Ba2LaNbO6 (P21/c) | HSE06 hybrid DFT | magnetic moment 0.0 Bohr magnetons per atom